r²SCAN+rVV10 gives a neutral S atom on C's site in H-covered diamond(110) (1.07 nm² cell) (remark: this method missed its lab check; a carrier lies partly on the slab's underside; its electronic state is in doubt; the dopant has lost some of that site's bonds; the reference's carrier lies at the surface, so it depends on that one's depth) a segregation energy from the fifth atomic layer to the second atomic layer (negative if favourable) of -2.31 eV.